DFT results

* stepped H-covered Si(001)-(2×1) with SB steps of the rebonded type, reaction SiH4(g) + H* → SiH3* + H2(g) (exchange with a surface group; the molecule's Si atom gives one of its own H atoms to the leaving group, and takes the surface's) at a surface Si atom that is rebonded to a step, 4.73 nm² slab cell: r2SCAN+rVV10 (remark: not checked against measurements) adsorption energy before reaction (negative if bound) -0.20 eV, reaction energy from separated reactants to separated products -0.16 eV, reaction energy to the adsorbed product state, referenced to the separated reactants, before desorption -0.21 eV, energy needed to release the adsorbed product into the gas phase 0.05 eV